Compound & System & Method & Remark & Shortest Rh–Rh bond [angstrom] & max. Rh-Rh bond distance [angstrom] & Bond length between surface Rh and adsorbate F [angstrom] \\
\hline
bare Rh(111) & surface Rh atom (bonded to 9 Rh, and to F of the adsorbate; level with the adsorbate-free surface's top heavy atom; one of 8 alike) beside reacted NF3 (split into N (on Rh) and 3 × F (on Rh)), coverage 1.01 per nm² & r²SCAN+rVV10 & other products may be lower & 2.59 & 2.74 & 2.23 \\